First-principles data

Within SevenNet-0 (machine-learned potential), Rb₂CdF₂Br₂ in I4/mmm, no. 139 (remark: without LO-TO splitting) is found to have a highest Γ-point phonon frequency of 252 cm⁻¹.

Within PET-OMAD-S (machine-learned potential), ordered Cd₀.₅Hg₀.₅Se in P4̄m2, no. 115 (at p = 8 GPa) (remark: without LO-TO splitting) is found to have a highest Γ-point phonon frequency of 227 cm⁻¹.

Within DFT (r2SCAN), CdPb₅S₂Se₄ in P1, no. 1 (remark: without LO-TO splitting) is found to have a highest Γ-point phonon frequency of 198 cm⁻¹.

MgAg₂Cu in I4/mmm, no. 139 (biaxially strained by +2.4% in the (110) plane, cell otherwise fixed) was studied in DFT (PBEsol) (remark: without LO-TO splitting), where its highest Γ-point phonon frequency equals 247 cm⁻¹.

Within DFT (r2SCAN), Pd₂AuIn₄ in C2/m, no. 12 (shear strain of +4.5% between the [010] and [001] directions) (remark: doubtful: the k-mesh, or the interpolation on it, may be too coarse; without LO-TO splitting) is found to have a highest Γ-point phonon frequency of 169 cm⁻¹.

Mg₂Ga₃AlO₈ in R3m, no. 160 was studied in DFT (r2SCAN) (remark: without LO-TO splitting), where its highest Γ-point phonon frequency equals 735 cm⁻¹.

BeCu2PbSe4 in I-42m was studied in DFT (PBEsol) (remark: without LO-TO splitting), where its highest Γ-point phonon frequency equals 520 cm⁻¹.

Hg₃ZnSeTe₃ in Pmm2, no. 25 (biaxially strained by +2.4% in the (001) plane, cell otherwise fixed) was studied in DFT (r2SCAN) (remark: without LO-TO splitting), where its highest Γ-point phonon frequency equals 162 cm⁻¹.

Within DFT (PBEsol), MoCu₂Au₂ in P3̄m1, no. 164 (remark: without LO-TO splitting) is found to have a highest Γ-point phonon frequency of 244 cm⁻¹.

Mo₂Co in I4/mcm, no. 140 was studied in EAM (force field) (remark: without LO-TO splitting), where its highest Γ-point phonon frequency equals 347 cm⁻¹.

Within DFT (PBEsol), LiAgAl₂S₄ in I4̄, no. 82 (remark: without LO-TO splitting) is found to have a highest Γ-point phonon frequency of 436 cm⁻¹.

NbTiGe in P6̄2m, no. 189 was studied in MACE-MPA-0 (machine-learned potential) (remark: without LO-TO splitting), where its highest Γ-point phonon frequency equals 314 cm⁻¹.